| Compound | Symmetry | System | Theory | Remark | Average DOS within approximately ±0.4 eV of the Fermi level [states/eV per atom] |
|---|---|---|---|---|---|
| YSc2N3 | P-3m1 | C_{N} center (next to 3 Sc and 3 Y), 1 in 12 | LDA | doubtful | 0.171 |